Crystal, Case, Functional, Remark, Result
tetragonal (P4mm) PbTiO3(001) sandwiched between short-circuited Pt(001) electrodes, "17 cation planes thick, ending in PbO, fcc Pt strained to fit the film, single domain, with Ba in place of all the outermost cations at its top interface, polarized away from the top interface, at the interface that the polarization points away from", r2SCAN+rVV10, not checked against measurements; an interface reacted, areal density of contacts between oxygen in the film and platinum in the electrode 6.6 per nm²; length of the shortest contact between oxygen in the film and platinum in the electrode 1.97 Å; mean separation of film O and electrode Pt atoms in contact across the interface 1.97 Å; areal density of contacts between barium in the film and platinum in the electrode 33.2 per nm²; length of the shortest contact between barium in the film and platinum in the electrode 3.10 Å; mean separation of film Ba and electrode Pt atoms in contact across the interface 3.71 Å
tetragonal (P4mm) BaTiO3(001) sandwiched between short-circuited Pt(001) electrodes, "16 cation planes thick, ending in TiO2 below and BaO above, fcc Pt strained to fit the film, abrupt single-domain model, polarized toward the top interface, at the interface that the polarization points away from", r2SCAN+rVV10, not checked against measurements, areal density of contacts between oxygen in the film and platinum in the electrode 12.7 per nm²; length of the shortest contact between oxygen in the film and platinum in the electrode 2.10 Å; mean separation of film O and electrode Pt atoms in contact across the interface 2.11 Å; areal density of contacts between titanium in the film and platinum in the electrode 25.4 per nm²; length of the shortest contact between titanium in the film and platinum in the electrode 2.94 Å; mean separation of film Ti and electrode Pt atoms in contact across the interface 2.94 Å